compound  system  functional  remark  energy relative to the polar o-phase (Pca2_1) [meV per formula unit]
P21/c HfO2 with 6.25% of the cations replaced by Sc and 3.12% by Mo  zero stress, one Hf29Sc2MoO64 special quasirandom structure (SQS)  r²SCAN+rVV10  not checked against measurements  -43.0
thulium-doped tetragonal ZrO2 (space group P42/nmc) with Tm on 18.8% of its cation sites and compensating vacancies on 4.69% of its O sites  zero stress, one Zr26Tm6O61 special quasirandom structure (SQS)  DFT-LDA  the same calculation in r2SCAN+rVV10 missed its lab check; the polar phase is strongly distorted; nearer to cubic than to tetragonal  -84.1
P21/c Hf0.5Zr0.5O2 with 3.12% of the cations replaced by Sc and 3.12% by P  zero stress, one Hf15Zr15ScPO64 special quasirandom structure (SQS)  DFT (PBEsol)  not checked against measurements  -46.8
monoclinic (P21/c) ZrO2 with Y on 3.12% of the cation sites and Cl on 1.56% of the anion sites  stress-free, one quasi-random Zr31YO63Cl cell  HSE06 on r²SCAN+rVV10 geometries  not checked against measurements  -62.7
strontium-doped tetragonal Hf0.75Zr0.25O2 (space group P42/nmc) with Sr on 6.25% of its cation sites and compensating vacancies on 3.12% of its O sites  zero stress, one Hf23Zr7Sr2O62 special quasirandom structure (SQS)  DFT-LDA  the same calculation in r2SCAN+rVV10 missed its lab check; the tetragonal cell is distorted, and is tetragonal only on average  -25.8
non-polar orthorhombic (Pbcn) HfO2 with Al on 12.5% of the cation sites and Mo on 6.25% of the cation sites  stress-free, one quasi-random Hf26Al4Mo2O64 cell  DFT (r2SCAN)  not checked against measurements  -48.5
t-phase Hf0.5Zr0.5O2 (space group P42/nmc) with 12.5 cation% Sc and 6.25 cation% W  zero stress, one Hf13Zr13Sc4W2O64 special quasirandom structure (SQS)  DFT (PBEsol)  the same calculation in r2SCAN+rVV10 missed its lab check; the tetragonal cell is distorted, and is tetragonal only on average  14.7
holmium-doped tetragonal Hf0.5Zr0.5O2 (space group P42/nmc) with Ho on 12.5% of its cation sites and compensating vacancies on 3.12% of its O sites  zero stress, one Hf14Zr14Ho4O62 special quasirandom structure (SQS)  DFT (r2SCAN)  the same calculation in r2SCAN+rVV10 missed its lab check  -8.4
Pbcn-Hf0.5Zr0.5O2 containing 12.5 at.% Ta (cation basis) and 6.25 at.% N (anion basis)  zero stress, one Hf14Zr14Ta4O60N4 special quasirandom structure (SQS)  DFT (PBEsol)  not checked against measurements  76.4
vacancy-compensated Sr-doped Hf0.25Zr0.75O2 (monoclinic, P21/c) with 6.25% Sr on cation sites and 3.12% vacancies on O sites  zero stress, one Zr23Hf7Sr2O62 special quasirandom structure (SQS)  HSE06 on r²SCAN+rVV10 geometries  not checked against measurements  -39.8
antipolar o-HfO2 (Pbca) with 3.12% of cation sites occupied by Al and 3.12% by V  zero stress, one Hf30AlVO64 special quasirandom structure (SQS)  r²SCAN+rVV10  not checked against measurements  -10.6
Cr-doped antipolar orthorhombic Pbca Hf0.5Zr0.5O2 with 18.8% Cr on the cation sites and 4.69% charge-compensating O vacancies on the O sites  zero stress, one Hf13Zr13Cr6O61 special quasirandom structure (SQS)  DFT (r2SCAN)  not checked against measurements  21.5